Simulation summary

gaseous Pt(acac), name: (acetylacetonato)platinum by ωB97M-V//ωB97X-D3(BJ) → Pt 5d character of the orbital vacated on vertical ionization 60 %, O 2p character of the orbital vacated on vertical ionization 30 %, fraction of the vertically ionized orbital outside the occupied free-atom shells 4 %, r_rms of the orbital vacated on vertical ionisation 1.6 Å